Calculated properties

| crystal | space group | functional | result |
|---|---|---|---|
| AuSbPo | C2/c | r²SCAN+rVV10 | plasma frequency 0.66 eV; rms Fermi velocity 3.48 ×10⁵ m/s; resistivity times mean free path 460 ×10⁻¹⁶ Ω m²; lowest plasma frequency 0.52 eV; highest plasma frequency 0.86 eV; resistivity times mean free path along best axis 260 ×10⁻¹⁶ Ω m² |
| NiPt8Ga2 | C2/m | r2SCAN | plasma frequency 3.62 eV; rms Fermi velocity 3.17 ×10⁵ m/s; resistivity times mean free path 14.1 ×10⁻¹⁶ Ω m²; lowest plasma frequency 3.19 eV; highest plasma frequency 3.95 eV; resistivity times mean free path along best axis 12.3 ×10⁻¹⁶ Ω m² |
| Y2AgSi3 | Fmmm | r2SCAN | plasma frequency 2.78 eV; rms Fermi velocity 4.95 ×10⁵ m/s; resistivity times mean free path 33.5 ×10⁻¹⁶ Ω m²; lowest plasma frequency 2.63 eV; highest plasma frequency 3.03 eV; resistivity times mean free path along best axis 29.1 ×10⁻¹⁶ Ω m² |
| Sc4NSe2S | P2/m | r2SCAN | plasma frequency 2.93 eV; rms Fermi velocity 3.81 ×10⁵ m/s; resistivity times mean free path 23.4 ×10⁻¹⁶ Ω m²; lowest plasma frequency 1.87 eV; highest plasma frequency 3.34 eV; resistivity times mean free path along best axis 18.0 ×10⁻¹⁶ Ω m² |
| YScZr2N4 | Imma | r2SCAN | plasma frequency 5.61 eV; rms Fermi velocity 8.08 ×10⁵ m/s; resistivity times mean free path 13.2 ×10⁻¹⁶ Ω m²; lowest plasma frequency 5.43 eV; highest plasma frequency 5.78 eV; resistivity times mean free path along best axis 12.6 ×10⁻¹⁶ Ω m² |
| Ni2CuSn | Pmmn | r2SCAN | plasma frequency 6.10 eV; rms Fermi velocity 6.09 ×10⁵ m/s; resistivity times mean free path 8.76 ×10⁻¹⁶ Ω m²; lowest plasma frequency 4.83 eV; highest plasma frequency 6.99 eV; resistivity times mean free path along best axis 6.78 ×10⁻¹⁶ Ω m² |
| CeNi3 | P63/mmc | r2SCAN | plasma frequency 1.81 eV; rms Fermi velocity 1.46 ×10⁵ m/s; resistivity times mean free path 24.2 ×10⁻¹⁶ Ω m²; lowest plasma frequency 1.60 eV; highest plasma frequency 2.17 eV; resistivity times mean free path along best axis 18.2 ×10⁻¹⁶ Ω m² |
| MgPt5Au2 | I4/mmm | r2SCAN | plasma frequency 4.06 eV; rms Fermi velocity 3.41 ×10⁵ m/s; resistivity times mean free path 12.9 ×10⁻¹⁶ Ω m²; lowest plasma frequency 2.91 eV; highest plasma frequency 4.53 eV; resistivity times mean free path along best axis 10.1 ×10⁻¹⁶ Ω m² |
| ScAgSn2 | P4/mmm | r2SCAN | plasma frequency 5.49 eV; rms Fermi velocity 7.52 ×10⁵ m/s; resistivity times mean free path 13.1 ×10⁻¹⁶ Ω m²; lowest plasma frequency 5.16 eV; highest plasma frequency 6.10 eV; resistivity times mean free path along best axis 10.8 ×10⁻¹⁶ Ω m² |
| Ca4RhAg | C2/c | r2SCAN | plasma frequency 2.82 eV; rms Fermi velocity 3.94 ×10⁵ m/s; resistivity times mean free path 25.8 ×10⁻¹⁶ Ω m²; lowest plasma frequency 2.57 eV; highest plasma frequency 3.20 eV; resistivity times mean free path along best axis 20.3 ×10⁻¹⁶ Ω m² |
| Y3AsP2 | I4/mmm | r2SCAN | plasma frequency 1.64 eV; rms Fermi velocity 5.71 ×10⁵ m/s; resistivity times mean free path 107 ×10⁻¹⁶ Ω m²; lowest plasma frequency 1.62 eV; highest plasma frequency 1.69 eV; resistivity times mean free path along best axis 98.2 ×10⁻¹⁶ Ω m² |
| one-dimensional long-period superstructure PdCu3 | P4/mmm | r2SCAN | plasma frequency 5.59 eV; rms Fermi velocity 7.50 ×10⁵ m/s; resistivity times mean free path 12.9 ×10⁻¹⁶ Ω m²; lowest plasma frequency 5.39 eV; highest plasma frequency 5.69 eV; resistivity times mean free path along best axis 12.0 ×10⁻¹⁶ Ω m² |
| Y2Fe9Al8 | R-3m | r2SCAN | plasma frequency 2.43 eV; rms Fermi velocity 3.05 ×10⁵ m/s; resistivity times mean free path 29.2 ×10⁻¹⁶ Ω m²; lowest plasma frequency 2.08 eV; highest plasma frequency 3.01 eV; resistivity times mean free path along best axis 22.2 ×10⁻¹⁶ Ω m² |
| CaBi2Sb | P4/mmm | r²SCAN+rVV10 | plasma frequency 7.07 eV; rms Fermi velocity 11.4 ×10⁵ m/s; resistivity times mean free path 11.7 ×10⁻¹⁶ Ω m²; lowest plasma frequency 6.86 eV; highest plasma frequency 7.47 eV; resistivity times mean free path along best axis 10.4 ×10⁻¹⁶ Ω m² |
| CeZn2Al2 | I4/mmm | r2SCAN | plasma frequency 3.47 eV; rms Fermi velocity 5.09 ×10⁵ m/s; resistivity times mean free path 22.0 ×10⁻¹⁶ Ω m²; lowest plasma frequency 3.14 eV; highest plasma frequency 3.62 eV; resistivity times mean free path along best axis 20.5 ×10⁻¹⁶ Ω m² |
| ScHfRuRh | F-43m | r2SCAN | plasma frequency 3.61 eV; rms Fermi velocity 5.60 ×10⁵ m/s; resistivity times mean free path 22.8 ×10⁻¹⁶ Ω m² |
| Sr8Pt2Au3 | Cmmm | r2SCAN | plasma frequency 2.20 eV; rms Fermi velocity 3.14 ×10⁵ m/s; resistivity times mean free path 36.7 ×10⁻¹⁶ Ω m²; lowest plasma frequency 2.00 eV; highest plasma frequency 2.34 eV; resistivity times mean free path along best axis 33.3 ×10⁻¹⁶ Ω m² |
| Sc3AgAu | Cmcm | r2SCAN | plasma frequency 3.06 eV; rms Fermi velocity 3.09 ×10⁵ m/s; resistivity times mean free path 17.9 ×10⁻¹⁶ Ω m²; lowest plasma frequency 1.57 eV; highest plasma frequency 3.65 eV; resistivity times mean free path along best axis 12.9 ×10⁻¹⁶ Ω m² |
| Er2MnC4 | P-1 | r2SCAN | plasma frequency 2.13 eV; rms Fermi velocity 2.93 ×10⁵ m/s; resistivity times mean free path 33.8 ×10⁻¹⁶ Ω m²; lowest plasma frequency 1.78 eV; highest plasma frequency 2.53 eV; resistivity times mean free path along best axis 25.9 ×10⁻¹⁶ Ω m² |
| PdIrTe6 | R-3 | r²SCAN+rVV10 | plasma frequency 3.69 eV; rms Fermi velocity 5.21 ×10⁵ m/s; resistivity times mean free path 20.1 ×10⁻¹⁶ Ω m²; lowest plasma frequency 3.20 eV; highest plasma frequency 4.53 eV; resistivity times mean free path along best axis 14.1 ×10⁻¹⁶ Ω m² |
| BaRhSb2 | Cmcm | r²SCAN+rVV10 | plasma frequency 3.57 eV; rms Fermi velocity 5.54 ×10⁵ m/s; resistivity times mean free path 23.0 ×10⁻¹⁶ Ω m²; lowest plasma frequency 2.65 eV; highest plasma frequency 4.43 eV; resistivity times mean free path along best axis 16.0 ×10⁻¹⁶ Ω m² |
| Ag3TeS | P-1 | r2SCAN | plasma frequency 2.78 eV; rms Fermi velocity 5.23 ×10⁵ m/s; resistivity times mean free path 34.8 ×10⁻¹⁶ Ω m²; lowest plasma frequency 0.78 eV; highest plasma frequency 4.51 eV; resistivity times mean free path along best axis 13.4 ×10⁻¹⁶ Ω m² |
| Cu11Zn | P2/m | r2SCAN | plasma frequency 8.46 eV; rms Fermi velocity 10.6 ×10⁵ m/s; resistivity times mean free path 7.50 ×10⁻¹⁶ Ω m²; lowest plasma frequency 8.14 eV; highest plasma frequency 8.83 eV; resistivity times mean free path along best axis 6.98 ×10⁻¹⁶ Ω m² |
| SmAuSb2 | P4/nmm | r²SCAN+rVV10 | plasma frequency 4.83 eV; rms Fermi velocity 8.18 ×10⁵ m/s; resistivity times mean free path 20.2 ×10⁻¹⁶ Ω m²; lowest plasma frequency 2.56 eV; highest plasma frequency 5.63 eV; resistivity times mean free path along best axis 15.9 ×10⁻¹⁶ Ω m² |
| Ru2GaSn | P4/mmm | r2SCAN | plasma frequency 6.06 eV; rms Fermi velocity 7.92 ×10⁵ m/s; resistivity times mean free path 11.4 ×10⁻¹⁶ Ω m²; lowest plasma frequency 6.03 eV; highest plasma frequency 6.13 eV; resistivity times mean free path along best axis 11.2 ×10⁻¹⁶ Ω m² |
| BaLaPt2Zn2 | P-3m1 | r2SCAN | plasma frequency 4.23 eV; rms Fermi velocity 4.66 ×10⁵ m/s; resistivity times mean free path 15.2 ×10⁻¹⁶ Ω m²; lowest plasma frequency 2.81 eV; highest plasma frequency 4.78 eV; resistivity times mean free path along best axis 12.9 ×10⁻¹⁶ Ω m² |
| ErCoGe | Pnma | r2SCAN | plasma frequency 1.38 eV; rms Fermi velocity 1.78 ×10⁵ m/s; resistivity times mean free path 52.6 ×10⁻¹⁶ Ω m²; lowest plasma frequency 1.38 eV; highest plasma frequency 1.39 eV; resistivity times mean free path along best axis 50.9 ×10⁻¹⁶ Ω m² |
| Ni6Pt2Sb | P-1 | r2SCAN | plasma frequency 4.26 eV; rms Fermi velocity 2.98 ×10⁵ m/s; resistivity times mean free path 9.87 ×10⁻¹⁶ Ω m²; lowest plasma frequency 3.71 eV; highest plasma frequency 4.59 eV; resistivity times mean free path along best axis 8.62 ×10⁻¹⁶ Ω m² |
| Ba2Ag2Al3 | C2/m | r2SCAN | plasma frequency 3.38 eV; rms Fermi velocity 4.86 ×10⁵ m/s; resistivity times mean free path 22.9 ×10⁻¹⁶ Ω m²; lowest plasma frequency 1.57 eV; highest plasma frequency 4.06 eV; resistivity times mean free path along best axis 14.6 ×10⁻¹⁶ Ω m² |
| Ca2In3Sn4 | C2/m | r2SCAN | plasma frequency 5.40 eV; rms Fermi velocity 8.95 ×10⁵ m/s; resistivity times mean free path 16.0 ×10⁻¹⁶ Ω m²; lowest plasma frequency 4.72 eV; highest plasma frequency 5.79 eV; resistivity times mean free path along best axis 14.0 ×10⁻¹⁶ Ω m² |
| Sc2Mn3Ru | P6_3/mmc | r2SCAN | plasma frequency 1.70 eV; rms Fermi velocity 1.73 ×10⁵ m/s; resistivity times mean free path 31.6 ×10⁻¹⁶ Ω m²; lowest plasma frequency 1.69 eV; highest plasma frequency 1.70 eV; resistivity times mean free path along best axis 30.7 ×10⁻¹⁶ Ω m² |
| Ca2Au6Ge | Fm-3m | r2SCAN | plasma frequency 6.36 eV; rms Fermi velocity 10.1 ×10⁵ m/s; resistivity times mean free path 12.9 ×10⁻¹⁶ Ω m² |